Q: What does PET-OMAD-S (machine-learned potential) give for In2 Ir1 Zn1 (No. 194)?
A: The bulk modulus B0 is 124 GPa.

Task: estimate the GGA-PBEsol result for O1 S5 Sb1 Sc1 Zn2 (No. 1).
Answer: bulk modulus B0 83 GPa

Q: What does PET-OMat-S (machine-learned potential) give for In1 Pt6 Sc1 (No. 123)?
A: The bulk modulus B0 is 189 GPa.

Task: estimate the vdW-DF-C09 result for Lu1 Na1 Po2 (No. 166).
Answer: bulk modulus B0 32 GPa

Q: What does GGA-PBEsol give for Hf1 Si2 W1 (No. 44)?
A: The bulk modulus B0 is 175 GPa.

Task: estimate the r²SCAN result for RuRh2Zn (Cmmm).
Answer: bulk modulus B0 247 GPa

Q: What does GGA-PBEsol give for ScIrCu (Cmcm)?
A: The bulk modulus B0 is 160 GPa.

Q: What does GGA-PBEsol give for As1 Ga5 Sb4 (No. 119)?
A: The bulk modulus B0 is 54 GPa.

Task: estimate the GGA-PBEsol result for Cu2GaAlSeS3 (P1).
Answer: bulk modulus B0 85 GPa

Task: estimate the r²SCAN+rVV10 result for Pd2Si (Fm-3m).
Answer: bulk modulus B0 181 GPa

Q: What does SevenNet-0 (machine-learned potential) give for Ca1 Mg3 Zn1 (No. 107) (remark: doubtful: the cell is unstable against strain in DFT)?
A: The bulk modulus B0 is 35 GPa.

Q: What does GGA-PBEsol give for Cs2 Nb1 O4 Rb1 (No. 121)?
A: The bulk modulus B0 is 29 GPa.

Task: estimate the GGA-PBEsol result for Ru1 V4 W1 (No. 65).
Answer: bulk modulus B0 248 GPa

Task: estimate the HSE result for Hf1 Mo2 Ti1 (No. 123).
Answer: bulk modulus B0 122 GPa

Task: estimate the r²SCAN result for Fe1 Mn1 Ru4 Ta2 (No. 139).
Answer: bulk modulus B0 243 GPa

Q: What does PET-MAD-S 1.6 (machine-learned potential) give for Hg5 S2 Se2 Te1 (No. 44)?
A: The bulk modulus B0 is 47 GPa.